Computed values

## zinc-blende GaAs, point defect Irᵢ, net spin 2 μB at charge +1 and 1 μB at charge 0, in a metastable form at charge +1
HISS results
remark: the spin is unsure; such values missed their lab check
photon energy of vertical emission on electron capture at charge +1, if radiative: 0.90 eV
vertical optical ionization energy, electron to the conduction band, initial charge state 0: 1.55 eV
vertical photoluminescence energy for hole capture at charge 0: 0.17 eV
vertical hole photoionization energy of the defect in charge state +1: 0.81 eV